DFT (PBEsol) gives a neutral cobalt-on-aluminum antisite (Co(Al)) in cobalt blue (Al₂CoO₄) (28-atom cell, from the pure elements) a defect formation energy of 4.74 eV.